Computed values

According to r2SCAN ΔSCF, an O atom (neighbours Zn at 2.05 Å (which has 4 O), In at 2.13 Å (5 O), In at 2.14 Å (5 O), In at 2.24 Å (5 O)) in amorphous phase of InGaZnO4 (270 K/ps quench) (defect-free, quenched sample 8) (remark: not checked against measurements; a learned potential made the glass) has a core-level O 1s binding-energy shift (relative to its element's mean in the defect-free film) of 0.75 eV.